DFT results

[r2SCAN] Ba4TeSI2 (P2/m): V/N = 40.6 Å³/atom